According to DFT (PBEsol), BiGd2O2 (space group I4/mmm, no. 139) (under biaxial strain of +2% in the (001) plane) has a lowest optical phonon at the zone centre (negative if imaginary) of 53.06 cm⁻¹. At the PET-OMAD-S (machine-learned potential) level, InAlSb2 (space group R3m) (-0.8% uniaxial strain along [11-20]) shows a lowest optical phonon at the zone centre (negative if imaginary) of 30.44 cm⁻¹. According to DFT (PBEsol), W3RuCN3 (space group Amm2, no. 38) has a lowest optical phonon at the zone centre (negative if imaginary) of -158.0 cm⁻¹. At the DFT (PBEsol) level, ordered Cd0.8Mg0.2Se0.4Te0.6 (space group R3m, no. 160) shows a lowest optical phonon at the zone centre (negative if imaginary) of 21.53 cm⁻¹, a mean lattice thermal conductivity at 300 K of 3.643 W/(m K), a lattice thermal conductivity across the c axis at 300 K of 4.015 W/(m K) and a mean lattice thermal conductivity at 300 K with a single isotope of each element of 3.699 W/(m K). According to DFT (r2SCAN), Cr2SiMoC4 (space group P3m1) (on the lattice of Ti2SiMoC4) has a lowest optical phonon at the zone centre (negative if imaginary) of 89.29 cm⁻¹. According to EAM (force field), NiPt4Co (space group P4/mmm, no. 123) ([100] axis strained by +2.25%, remaining dimensions unchanged) has a lowest optical phonon at the zone centre (negative if imaginary) of 56.90 cm⁻¹. According to PBE0, ordered K0.5Na0.5AgC2N2 (space group P2/m, no. 10) (at 2 GPa) has a lowest optical phonon at the zone centre (negative if imaginary) of 30.93 cm⁻¹. According to MACE-MPA-0 (machine-learned potential), BeMg4Se2Te3 (space group Imm2, no. 44) has a lowest optical phonon at the zone centre (negative if imaginary) of 36.53 cm⁻¹. According to DFT (r2SCAN), ZnCd6Se7 (space group R3m, no. 160) has a lowest optical phonon at the zone centre (negative if imaginary) of 19.08 cm⁻¹, a mean lattice thermal conductivity at 300 K of 4.747 W/(m K), a lattice thermal conductivity across the c axis at 300 K of 4.668 W/(m K), a lattice thermal conductivity along the c axis at 300 K of 4.904 W/(m K) and a mean lattice thermal conductivity at 300 K with a single isotope of each element of 4.849 W/(m K). According to DFT (PBEsol), Ni2CoAl3 (space group P4/mmm, no. 123) has a lowest optical phonon at the zone centre (negative if imaginary) of 150.3 cm⁻¹. At the MACE-MPA-0+D3(BJ) (machine-learned potential) level, AgSrAsO4 (space group Cmcm, no. 63) shows a lowest optical phonon at the zone centre (negative if imaginary) of 30.45 cm⁻¹. According to PET-OMAD-S (machine-learned potential), Cs2MgPbS4 (space group I-42m) has a lowest optical phonon at the zone centre (negative if imaginary) of 49.00 cm⁻¹.